Simulation summary

| formula | symmetry | case | functional | remark | defect formation energy [eV] |
|---|---|---|---|---|---|
| hexagonal ReB2 | P63/mmc, hexagonal | neutral O_i, supercell size: 24 atoms, chemical potential limit: Re-rich | LDA | doubtful: it includes the strain energy of another functional's geometry | 2.47 |